{"formula": "Rh2CoNi2Al5", "sg": "C2/m", "xc": "PBEsol", "remark": "without LO-TO splitting", "top optical phonon [cm⁻¹]": 381}